{"compound": "thermal ALD of CoSi on Co/Si-terminated CoSi(100) from CoCp2, then SiH3N(CH3)2", "system": "doses: 10 Pa for 2 s then 100 Pa for 10 s, with 5 s purges", "method": "a mean-field microkinetic model on rev-vdW-DF2 (worse than guessing on published processes)", "remark": "this model missed its lab check; growth from the precursor alone may be false; the model has no sink for the precursor's carbon, so any that stays limits growth; no growth of CoSi, with solid C favoured; that may be false, as this functional puts deposition too far uphill", "net growth per cycle (GPC) of Co at 100 °C [atoms/nm²]": 0.00, "net growth per cycle (GPC) of Si at 100 °C [atoms/nm²]": 0.00, "net growth per cycle (GPC) of Co at 200 °C [atoms/nm²]": 0.00, "net growth per cycle (GPC) of Si at 200 °C [atoms/nm²]": 0.00, "net growth per cycle (GPC) of Co at 400 °C [atoms/nm²]": 0.071, "net growth per cycle (GPC) of Si at 400 °C [atoms/nm²]": 0.14}
{"compound": "IrSi", "space_group": "Pnma", "system": "V migration by the interstitial mechanism, axes b < a < c", "method": "r2SCAN", "Bader charge on V in the most stable configuration [e]": 1.05, "magnetic moment of V in the lowest-energy state [Bohr magnetons]": 0.73, "relaxation volume in the lowest-energy state [Å^3]": 18.0, "shortest V–Si interatomic distance in the most stable configuration [Å]": 2.32, "shortest V–Ir interatomic distance in the most stable configuration [Å]": 2.42}